Simulation summary

an isolated pair of neutral Kr and Rh atoms, lowest electronic state found, relative to the separate atoms by scalar-relativistic MP2 (remark: not checked against measurements) => E$_{int}$ at R = 3 Å -0.137 eV